Within BEEF-vdW, a neutral zinc monovacancy (site 2 of 4) in triclinic ordered Cd0.5Zn0.5Te in P1 (vs. pure elements, 32 atoms/cell) (remark: doubtful: it includes the strain energy of another functional's geometry) is found to have a formation energy E_f of 2.0 eV. Within r2SCAN+SOC, the (010) surface of Ga2Al2NP3 in Cm (7.3 Å film) is found to have an E_vac − E_CBM of 3.8 eV. The (11-20) surface of Sr2Zn2GeSn in P-6m2 (6.7 Å film) was studied in LDA, where its computed bandgap energy equals 0.0 eV. A sheet of rhombohedral Na2PtI6 in R-3 (1L) was studied in HLE17, where its E_vac − E_CBM equals 6.3 eV. Within CAM-B3LYP, monoclinic CsTiTe2 in C2/c is found to have a computed max. energy gap near E_F of 4.868 eV, a computed energy gap between occupied and unoccupied states of 4.868 eV and a maximum spin magnetic moment on a single atom of 1.039 μ_B. Tungsten at the molybdenum position in trigonal TaMoSi2C4 in P3m1 (substitution level 1/4) was studied in PBEsol, where its substitutional energy equals 0.0 eV. Within PBEsol, rhombohedral GaAlO3 in R3c is found to have a ΔE_f of -2.5 eV/atom. tetragonal MgMo2Si2(100) surface in P4/mbm (13.2 Å thick film) was studied in r2SCAN, where its density of states within about 0.2 eV of the Fermi energy equals 0.563 states/eV per atom.